According to r²SCAN shifted to the HSE06 gap, Cu1 Li2 O2 [Immm] has an absorption threshold for vertical transitions at α = 1 μm⁻¹ of 3.95 eV, a calculated blueshift of the absorption onset from the bandgap of 0.48 eV, an absorption threshold for vertical transitions at α = 10 μm⁻¹ of 3.95 eV, a direct absorption coefficient at 589 nm of 0.00 per μm and an ideal solar conversion efficiency of a 0.5 micron thick PV cell without phonon-assisted absorption of 0.0 %. At the r²SCAN+U shifted to the HSE06 gap level, Pb2UF8 [I4/mmm] shows an absorption threshold for vertical transitions at α = 1 μm⁻¹ of 5.48 eV, a calculated blueshift of the absorption onset from the bandgap of 2.22 eV, an absorption threshold for vertical transitions at α = 10 μm⁻¹ of 6.83 eV, a direct absorption coefficient at 589 nm of 0.00 per μm and an ideal solar conversion efficiency of a 0.5 micron thick PV cell without phonon-assisted absorption of 0.2 %. At the r²SCAN shifted to the HSE06 gap level, Ge1 O3 Zn1 [Pmma] shows an absorption threshold for vertical transitions at α = 1 μm⁻¹ of 4.04 eV, a calculated blueshift of the absorption onset from the bandgap of 1.08 eV, an absorption threshold for vertical transitions at α = 10 μm⁻¹ of 5.20 eV, a direct absorption coefficient at 589 nm of 0.00 per μm and an ideal solar conversion efficiency of a 0.5 micron thick PV cell without phonon-assisted absorption of 0.7 %. At the r²SCAN+rVV10 shifted to the HSE06 gap level, F1 H1 Na2 O1 [P2_1/m] shows an absorption threshold for vertical transitions at α = 1 μm⁻¹ of 5.72 eV, a calculated blueshift of the absorption onset from the bandgap of 0.09 eV, an absorption threshold for vertical transitions at α = 10 μm⁻¹ of 8.16 eV, a direct absorption coefficient at 589 nm of 0.00 per μm and an ideal solar conversion efficiency of a 0.5 micron thick PV cell without phonon-assisted absorption of 0.0 %.